Simulation summary

At the HSE06 level, a K-for-Ta substitution (K_Ta) in anosovite-type tritantalum pentanitride (8f position, CN = 6 (N), average neighbour distance 2.09 Å) shows a minimum K–N interatomic distance in charge state -4 of 2.25 angstrom and a distance of the K atom from the lattice site, charge -4 of 0.26 angstrom. At the DD-RSH-CAM level, a K-for-Sc substitution (K_Sc) in ordered Sc0.125Al0.875N (space group #8) (alloy with ordered site occupancies) shows a minimum K–N interatomic distance in charge state -1 of 2.26 angstrom, a distance of the K atom from the lattice site, charge -1 of 0.25 angstrom, a minimum K–N interatomic distance in charge state -2 of 2.34 angstrom and a distance of the K atom from the lattice site, charge -2 of 0.22 angstrom.